Computed values

According to r2SCAN, ordered Sr0.5Ca0.5HfO3 (space group #26) has an energy separation ΔE to the next valence band of 0.00 eV.
At the r2SCAN level, CoCu (space group #166) shows a formation energy from the elements of 0.0 eV per atom.
At the r2SCAN shifted to the HSE06 gap level, LiBC4O8 (space group #62) shows an index of refraction for a-polarized light (589 nm) of 1.67, a RI at 589 nm (along b) of 1.50 and a refractive index n in the crystallographic c direction at λ = 589 nm of 1.60.
At the r2SCAN level, ScMg2CBi (space group P4/mmm) shows a plasma energy of 2.16 eV, an rms electron group velocity at EF of 5.95 ×10⁵ m/s, a bulk resistivity × electron mean free path of 65.2 ×10⁻¹⁶ Ω m², a smallest principal plasma frequency of 1.66 eV, a ħω_p (max) of 2.38 eV and a ρ0λ along the best axis of 55.2 ×10⁻¹⁶ Ω m².